Computed values

According to DFT (LDA), ZrTaCN (No. 166) (remark: doubtful: it includes the strain energy of another functional's geometry) has an energy of formation of -1.31 eV/atom.
At the DFT-r2SCAN level, MnZn7 (R-3m) shows a computed band gap of 0.00 eV.